Simulation summary

Within r2SCAN+D3(BJ)-ATM, PTaO4 (Cm) is found to have a volume of 13.4 A^3/atom.
Within r2SCAN, AlRu2B2 (P4/mbm) is found to have a formation energy of -0.36 eV per atom.
NaTlO2 (R3m) was studied in r2SCAN, where its theoretical density equals 7.785 g cm⁻³, its mean nearest-neighbour distance equals 2.339 Å, its lattice parameter a equals 3.335 Å, its c equals 17.23 Å and its Na-site bond length averaged over the 6 nearest neighbours equals 2.506 Å.
CsKAsH (P3m1) was studied in MACE-MPA-0 (machine-learned potential), where its bulk modulus B0 equals 10 GPa.